{"compound": "K₂TeBr₆", "space_group": "#87", "method": "DFT (LDA)", "theoretical E_g (direct) [eV]": 2.440}